First-principles data

| Crystal | Space group | System | Functional | Remark | Result |
|---|---|---|---|---|---|
| TiZrPb2O6 | R3m | Au-for-Ti substitution (Au_Ti) | HSE06 hybrid DFT | - | Au–O nearest-neighbour bond length for charge +1 1.97 angstrom; magnitude of the Au displacement from its lattice site for defect charge +1 0.17 angstrom; Au–O nearest-neighbour bond length for charge -1 1.99 angstrom; magnitude of the Au displacement from its lattice site for defect charge -1 0.12 angstrom; Au–O nearest-neighbour bond length for charge -3 1.98 angstrom; magnitude of the Au displacement from its lattice site for defect charge -3 1.05 angstrom |
| ZrHfO4 | P-1 | Au interstitial (Au_i), ordered alloy | HSE06 hybrid DFT | this charge state isn't settled | Au–O nearest-neighbour bond length for charge -2 2.24 angstrom; Au–O nearest-neighbour bond length for charge -3 2.29 angstrom |